Simulation summary

calcium nickel arsenide (Ca$_{2}$Ni$_{3}$As) (R-3m, no. 166), +3.6% shear strain between [0001] and [11-20]
functional: LDA
DOS near E$_{F}$ (about ±0.2 eV): 0.558 states/eV per atom

Sr2Fe3O5 (Cmmm)
functional: PET-OMat-S (machine-learned potential)
remark: without LO-TO splitting
maximum zone-center phonon frequency (no LO-TO splitting): 580 cm^-1

Mg5HgSTe5 (Pmm2), on the lattice of Cd5HgSTe5
functional: HSE
nearest-neighbor distance averaged over all atoms: 2.772 Å
average nearest-neighbor distance at the 4-coordinate Mg site: 2.782 Å

MgFePd6 (Cmmm)
functional: GGA-PBEsol
formation energy: -0.27 eV/atom

copper gallium titanium oxide (CuGaTi$_{2}$O$_{6}$) (R3, no. 146), -2.4% biaxial strain in the (10-10) plane
functional: HSE
computed band-gap energy: 1.97 eV

intermetallic Ti$_{2}$Co$_{4}$GaAl (P4/mmm, no. 123)
functional: r²SCAN
remark: doubtful: two programs disagree under PBEsol
n(589 nm): 4.966
optical constant k at λ = 589 nm: 2.443
optical constant k at λ = 193 nm: 2.068

triclinic ordered Hg0.5Zn0.5Se0.125S0.125Te0.75 (P1), biaxial ε∥ = +1.2%, (001) plane
functional: GGA-PBEsol
computed band-gap energy: 0.00 eV

HfNb2WC3 (R3m)
functional: PET-OMat-S (machine-learned potential)
formation energy: -0.56 eV/atom

lanthanum vanadium oxide (LaV$_{2}$O$_{6}$) (C2/m, no. 12), +3% biaxial strain in the (010) plane
functional: vdW-DF2
net spin moment: 0.11 μB/atom

strontium monoxide (P6$_{3}$/mmc, no. 194)
functional: WC
optical absorption threshold at 10 per micron: 3.742 eV
reflectance (589 nm): 12.83 %
n(589 nm): 2.116
optical constant k at λ = 589 nm: 0.000
n(193 nm): 2.014
optical constant k at λ = 193 nm: 0.511
expt.: SrO (Fm-3m): refractive index 1.871 (at 589 nm)

magnesium zinc mercury sulfide (MgZn$_{3}$Hg$_{2}$S$_{6}$) (P1, no. 1)
functional: r²SCAN
transverse wave speed c$_{T}$ in a polycrystalline solid: 2.188 km s⁻¹
Debye temperature from elastic constants: 260.9 K

epsilon-tellurium(IV) iodide, +2.25% uniaxial strain along [001], other dimensions held
functional: r2SCAN+D3(BJ)
average electron effective mass: 1.17 m_0

Ga4Al3P3As4 (Imm2)
functional: GGA-PBEsol
computed band-gap energy: 1.20 eV

Zn4S2SeTe (P3m1), -1% uniaxial strain along [0001]
functional: SevenNet-0+D3(BJ) (machine-learned potential)
cell volume per atom: 22.3 Å3/atom

intermetallic WRu$_{8}$ (I4/mmm, no. 139)
functional: MVS
DOS near E$_{F}$ (about ±0.2 eV): 1.055 states/eV per atom

C$_{4}$H$_{12}$F$_{4}$O$_{2}$Se$_{2}$Sn$_{2}$ (P-1, no. 2), -1.2% uniaxial strain along [100]
functional: HSE06+D3
computed band-gap energy: 4.76 eV